{"compound": "rubidium–tantalum neutral-atom pair in isolation", "system": "lowest electronic state found, spin-unrestricted", "method": "scalar-relativistic r2SCAN", "expectation value of S² at a separation of 0.35 Å": 2.01, "expectation value of S² at a separation of 0.4 Å": 2.01, "expectation value of S² at a separation of 0.45 Å": 2.01, "expectation value of S² at a separation of 0.5 Å": 2.10, "expectation value of S² at a separation of 0.6 Å": 2.04, "expectation value of S² at a separation of 0.7 Å": 2.02}
{"compound": "Si (silicon)", "system": "complex formed by a substitutional Sn dopant and a H interstitial defect (Sn(Si)–Hᵢ), net spin 0 μB at charge +1 and 1 μB at charge 0, in a metastable form at charge +1", "method": "DD-r2SCAN", "remark": "one charge is never the lowest (negative U); such values missed their lab check", "full width at half maximum of the emission band at 0 K for electron capture at charge +1 [eV]": 0.10}
{"compound": "appearance of Cl⁺ from gaseous ScCl₂ under electron impact (co-products: ScCl + 2 e⁻)", "method": "B2GP-PLYP-D3(BJ)//ωB97X-D3(BJ)", "remark": "not checked against measurements; a ground state's spin is unsure", "0 K thermochemical threshold energy [eV]": 17.84}
{"compound": "dissociation of adsorbed CH₂ into adsorbed CH and H on Mo(110)", "method": "RPBE//rev-vdW-DF2", "remark": "not checked against measurements", "reaction energy E_rxn, non-interacting separate adsorbates [eV]": -0.75}
{"compound": "oxidation of the Ge–H bond in GeF₃-H by H₂O₂ in aqueous solution", "system": "3 further explicit waters, etchant at 1 mol/L, multistep oxidation", "method": "ωB97M-V/C-PCM//B3LYP-D4", "remark": "this method missed its lab check; probably too high, as this functional overestimates saddles with a long O-O bond", "Gibbs energy of the third transition state relative to the separated reactants (H-O forms, Ge-H breaks and O-O breaks, 25 °C) [kJ/mol]": 103.4}
{"compound": "AlMe2Cl on clean ZrN(100)", "system": "coverage 0.73 per nm², intact", "method": "rev-vdW-DF2", "remark": "the same calculation in r2SCAN+rVV10 missed its lab check", "adsorption energy with respect to 1/2 (AlMe2Cl)2(g) [eV]": -1.88}
{"compound": "[Cu(OH)₂]⁻(aq)", "system": "linear, singlet", "method": "ωB97M-V/SMD//B3LYP-D4 with no outer waters", "IAO partial charge of Cu [e]": 0.65, "average IAO charge per hydroxide ligand [e]": -0.83, "IAO charge on the most positive H [e]": 0.367}
{"compound": "clean 2×1-reconstructed Si(001) with two top layers of Ge", "system": "reaction BH3(g) → BH2* + H* (dissociative adsorption) at the two atoms of one dimer (bare Ge and bare Ge), 2.36 nm² cell", "method": "HSE06-D3(BJ)//r2SCAN+rVV10", "remark": "not checked against measurements", "E_ads of the unreacted molecule (negative = bound) [eV]": -1.40, "reaction energy ΔE, separated reactants → product [eV]": -1.43}
{"compound": "β-silicon nitride", "space_group": "P6₃/m, no. 176", "system": "complex formed by substitutional Ge on the Si site and a N vacancy (Ge(Si)–V(N)), on the N site with 3 Si neighbours at a mean 1.73 Å, net spin 0 μB at charge +3 and 1 μB at charge +2", "method": "DD-r2SCAN", "remark": "one charge is never the lowest (negative U); such values missed their lab check", "E_rel (q = +3, from the q = +2 geometry) [eV]": 1.64, "E_rel (q = +2, from the q = +3 geometry) [eV]": 2.30}
{"compound": "amorphous phase of In-Ga-Zn-O with 3:2:1 cation stoichiometry", "system": "Zn atom (bonded to 4 O; 2.36 Å from the defect) at an O vacancy holding one H (charge -1; as H on metal; the missing O was bonded to 2 In, 1 Ga and 1 Zn; nearest metals Ga at 2.1 Å, In at 2.1 Å, Zn at 2.4 Å, In at 2.5 Å and In at 3.6 Å)", "method": "r²SCAN", "remark": "such values missed their lab check; a learned potential made the glass; metals trap two of the electrons, and in HSE06 such forms are almost never as stable as charge +1; includes a lasting rearrangement of the glass", "⁶⁷Zn quadrupole coupling C_Q (eQV_zz/h) [MHz]": 18.3, "quadrupolar asymmetry parameter ηQ": 0.69}
{"compound": "zircon-type ZrSiO₄", "system": "substitutional La on the Zr site (La(Zr)), in its lowest form at each charge", "method": "HSE06", "remark": "the supercell may bias an open shell's anisotropy; not checked against measurements", "rate of change of the formation energy with equibiaxial tensile strain in (001), charge +1, Fermi level at the top of the valence band [meV/%]": -305, "rate of change of the formation energy with uniaxial-stress tensile strain along [100], q = +1, Fermi energy at the valence band edge, lowest value over orientations [meV/%]": -151, "max. dE_f/dε over orientations (uniaxial stress ∥ [100], tensile ε > 0, q = +1, EF = E_VBM) [meV/%]": -141}
{"compound": "dissociation of an isolated ZrF₂Cl₂ molecule into ZrFCl₂ and F⁻ upon capture of a free electron", "method": "ωB97M-V//ωB97X-D3(BJ)", "remark": "not checked against measurements", "0 K thermochemical threshold energy [eV]": 3.21}